Computed values

## TiNbAu (P4/nmm), at 8 GPa
SevenNet-l3i5 (machine-learned potential) results
V/N: 16.7 Å³ per atom

## Au2Cu2SnIn (I4mm)
MACE-MPA-0 (machine-learned potential) results
V/N: 18.7 Å³ per atom

## cubic RuRh7 (Fm-3m)
DFT-PBEsol results
room-temperature resistivity: 6.3 μΩ·cm

## tetragonal Ta3W2Mo (P4/mmm)
rev-vdW-DF2 results
DOS within ~0.2 eV of E_F: 0.721 states/eV per atom

## Sr2SnO2S2 (C2/m)
DFT-PBEsol results
formation energy: -1.99 eV per atom

## WN (Cm)
DFT-PBEsol results
remark: doubtful
Drude ħω_p (rms average over x, y and z): 2.366 eV

## orthorhombic Pb3CdSn2Te6 (Amm2)
DFT-HSE06 results
V/N: 32.8 Å³ per atom

## cubic Hf2IrRh (Fm-3m), using the Y2IrRh cell parameters
DFT-PBEsol results
DOS within ~0.2 eV of E_F: 0.913 states/eV per atom
mean Fermi speed: 4.641 10⁵ m/s
Drude ħω_p (rms average over x, y and z): 5.590 eV
bulk resistivity × MFP, directional mean: 8.018 10⁻¹⁶ Ω m²

## tetragonal Ga4NAs2Sb (I-4)
PET-MAD-S 1.6 (machine-learned potential) results
formation energy: -0.24 eV per atom

## TiIrCdAl (F-43m)
PET-MAD-S 1.6 (machine-learned potential) results
remark: without LO-TO splitting
top zone-centre optical mode: 272 cm⁻¹

## NbTa4 (I4/mmm)
DFT-PBEsol results
V/N: 17.6 Å³ per atom

## hexagonal InBi (P63mc)
DFT-PBEsol results
compression modulus: 36 GPa

## hexagonal CsI (P63/mmc)
DD-PBE0 results
calculated minimum vertical band gap: 6.422 eV
experimental value: CsI (Pm-3m): band gap 6.2 eV

## CaLi2InS4 (I-42m)
DFT-r2SCAN results
calculated electronic band gap: 0.00 eV

## orthorhombic MoPt3 (Pmmm)
PET-OMat-S (machine-learned potential) results
formation energy: -0.28 eV per atom

## rhombohedral LiCa2AgBr6 (R3), [1-100] axis strained uniaxially by +4.5%
PET-OMat-S (machine-learned potential) results
total energy per atom referenced to zero strain: 3.492 meV/atom
uniaxial stress (tension positive): 0.821 GPa

## Mn3ZnC (Pm-3m), -2.4% biaxial strain in the (110) plane
MS-B86bl results
net magnetic moment μ: 1.81 μB per atom
experimental value: unstrained Mn3ZnC (perovskite, Pm-3m): saturation moment per atom 0.6 μB

## tetragonal NbRhCo2 (P4/mmm)
DFT-PBEsol results
DOS within ~0.2 eV of E_F: 0.872 states/eV per atom
mean Fermi speed: 3.127 10⁵ m/s
VRH shear modulus G: 149.0 GPa
polycrystalline Young's modulus (Hill): 377.0 GPa
C11: 416.3 GPa
C12: 207.1 GPa

## cubic Ag2AuIn (F-43m)
PBEsol+D3 results
DOS within ~0.2 eV of E_F: 0.274 states/eV per atom

## trigonal SrVAsO6 (P312)
DFT-r2SCAN results
remark: doubtful
hole conductivity effective mass (directional harmonic mean): 6.314 m₀

## trigonal ScIn2N3 (P-3m1), biaxial ε_∥ = -0.5%, (0001) plane
DFT-PBEsol results
remark: without LO-TO splitting
top zone-centre optical mode: 591 cm⁻¹

## rhombohedral Rb3WO3F3 (R3)
PET-MAD-S 1.6 (machine-learned potential) results
VRH shear modulus G: 11.37 GPa
polycrystalline Young's modulus (Hill): 30.85 GPa
C11: 56.39 GPa
C12: 33.74 GPa
C13: 26.17 GPa
C33: 43.40 GPa

## InAl4Sb3As2 (I-4m2)
DFT-r2SCAN results
formation energy: -0.35 eV per atom

## Cs3Au3P2 (R-3m)
PET-OMat-S (machine-learned potential) results
compression modulus: 19 GPa